Calculated properties

Lu17Al6OsO36 (P1) was studied in r2SCAN, where its formation energy equals -3.5 eV per atom. Within PBE0, Mg3Al4Mo(HPO4)4(PO4)4·8H2O (P1) is found to have a density of 2.51 g/cm³ and an energy above competing phases of 36 meV/atom. Ge on V's site in Ba2V2O7 (P-1) was studied in the study of a defect (r²SCAN, against HSE06's band edges), where its defect's formation energy in mid-gap, under the growth that favours it equals 1.05 eV. Within B3LYP, Pb7CuZr8O24 (P1) (remark: the magnetic order is undecided) is found to have a largest atomic moment of 0.66 μB, a magnetisation of 0.02 T and a lead of parallel spins over the best other order of -1 meV per magnetic atom. Hf2Zr8NiSb5 (I422) was studied in r2SCAN, where its magnetic moment equals 0.0 μB per atom. Cu2CdGeTe3Se (Cm) was studied in r²SCAN+rVV10, where its volume equals 27 Å³ per atom. The (113) surface of La2ZnO4 (P42/ncm) was studied in r2SCAN, where its ionization energy equals 4.3 eV. SrMnSb2 (P4/nmm) was studied in r²SCAN+rVV10, where its volume equals 28 Å³ per atom.